Calculated properties

With r²SCAN, we obtain for an O atom (bonded to 3 Ga and 1 Zn; 3.68 Å from the defect) at interstitial H (charge +1; as a hydroxyl; nearest metals Ga at 2.3 Å, Ga at 2.4 Å, In at 2.6 Å, Ga at 3.0 Å and Ga at 3.0 Å) in a-InGaZnO4 (cooling rate 3 K/ps) (remark: such values missed their lab check; a learned potential made the glass) a nuclear quadrupole coupling constant C_Q of ¹⁷O of -3.41 MHz and an EFG asymmetry parameter η of 0.82.
Calculations on a surface N atom (bonded to 2 H and N; accepting an H bond from N, donating an H bond to F; 1.1 Å above the adsorbate-free surface's top heavy atom) beside reacted F2 (split into HF (with H from the slab, with no bond to the surface) and F (on Al)) on AlN(0001), with NH2 on three in four of the top Al atoms and NH3 on the rest (coverage 1.00 per nm²) with HSE06 ΔSCF on r2SCAN+rVV10 geometries (remark: its lab check passed, but had no case like this; the slab has an unscreened polarization field; the slab's own field lowers the top's lines by roughly 0.55 eV against the substrate's; other products may be lower) yield a N 1s core ionization energy (relative to the vacuum level of the surface with no adsorbate, calibrated using one experimental peak) of 404.42 eV and a XPS chemical shift of N 1s from the substrate component of 3.66 eV.
With DD-r2SCAN, we obtain for a Pt interstitial (Pt_i) in alpha-quartz silica (space group P3221) (net spin 1 μB at charge -1 and 0 μB at charge -2, in a metastable form at charge -2) (remark: one charge is never the lowest (negative U); such values missed their lab check) a full width at half maximum of the emission band at 0 K for hole capture at charge -2 of 0.54 eV.
With rev-vdW-DF2, we obtain for CH2CH* + O* → C2H2* + OH* on Ru(10-11) (remark: not checked against measurements) a reaction energy for separately adsorbed reactants and products of -0.09 eV.
Calculations on the reaction CH3* + H* → CH4(g) (recombinative desorption) at neighbouring atoms of two dimers in one row (Si-CH3 and Si-H) on otherwise H-passivated Si(001)-2×1 surface (2.36 nm² cell) with HSE06-D3(BJ)//r2SCAN+rVV10 (remark: not checked against measurements; a state with two lone dangling bonds may have a lower, spin-polarized form) yield an E_rxn to fully separated products of 2.10 eV, a ΔE_rxn (adsorbed products, before desorption) of 1.97 eV and a product desorption energy of 0.14 eV.
Calculations on one impact of a neutral 5 eV F atom on bare Cu(111) (incident along the normal, aimed at a point 0.1 Å from the highest Cu atom, on a line that passes 0.10 Å from Cu at the top and 1.36 Å from Cu 2.1 Å below the top, slab at 0 K, depths below the host's highest atom, negative above it) with r2SCAN molecular dynamics (remark: one trajectory, not a mean) yield a distance from the projectile to the nearest atom at 54.6 fs of 3.47 Å and a distance from the projectile to the nearest atom at 70.7 fs of 3.83 Å.
Calculations on the fcc Cu(111) / δ-Ni2Si(010) junction (listed from the bottom up, matched at 20:3 surface cells, strained by up to 2.3%, each crystal's close-packed rows turned from the last one's by 1°) with r²SCAN (remark: an idealized interface) yield an interlayer spacing between the lower Cu and the upper Ni2Si of 2.09 Å, a smallest Cu–Si spacing between the lower Cu and the upper Ni2Si of 2.30 Å and a smallest Cu–Ni spacing between the lower Cu and the upper Ni2Si of 2.35 Å.
Calculations on substitutional Mn (Mn_Ag) in 3C-silver with RPBE (remark: the same calculation in PBEsol missed its lab check) yield a V_rel of -2.4 Å^3, a formation energy sensitivity to equibiaxial tensile strain in the (111) plane, ∂E_form/∂ε of 13 meV/% and a slope of defect formation energy vs. axial tensile strain, uniaxial stress in the [100] direction of 2 meV/%.
With GGA-PBEsol, we obtain for substitutional Zn on the Mo site at an edge dislocation with a ⟨100⟩ Burgers vector in Mo (molybdenum) (space group Im-3m) (Burgers vector ⟨100⟩, line along ⟨011⟩, glide plane (011), one defect per 8.9 Å of line) a nearest-neighbor distance of Zn in the bulk of 2.74 Å and a Löwdin charge of Zn in the bulk of 1.06 e.
With scalar-relativistic r2SCAN, we obtain for the N + Lu system (two neutral atoms in free space) (lowest electronic state found, the interaction energy over the bare nuclei's repulsion) (remark: not checked against measurements) a screening function φ(0.5 Å) of 0.0517, a screening function φ(0.6 Å) of 0.0342, a screening function φ(0.7 Å) of 0.0224, a screening function φ(0.8 Å) of 0.0144, a screening function φ(0.9 Å) of 0.00908 and a screening function φ(1 Å) of 0.00564.
Calculations on an In atom (bonded to 5 O; to 6 O without the defect; 3.97 Å from the defect) at interstitial H (charge -1; as H on metal; nearest metals In at 1.9 Å, In at 2.0 Å, In at 2.8 Å, In at 2.8 Å and In at 3.1 Å) in non-crystalline In2O3 with LAK on r2SCAN geometries (remark: such values missed their lab check, which had only other elements; a learned potential made the glass; usually not the lowest form at this charge; includes a lasting rearrangement of the glass) yield a C_Q(¹¹⁵In) of -225 MHz.
Calculations on fcc Ir with a Σ19 (532)[-111] symmetric tilt grain boundary with r²SCAN yield a distance from the center of the largest interstitial hole to the nearest nucleus of 2.23 Å.